First-principles data

| Compound | Theory | Shortest bond from adsorbate O to surface Ir [Å] | Shortest bond from adsorbate C to surface Ir [Å] | Longest C-C bond length within the adsorbate [Å] | C-O bond length within the adsorbate [Å] |
|---|---|---|---|---|---|
| adsorbed cyclo-C(CH2CH3)(O)CHCHCHCH on the (100) surface of iridium | rev-vdW-DF2 | 2.10 | 2.13 | 1.54 | 1.46 |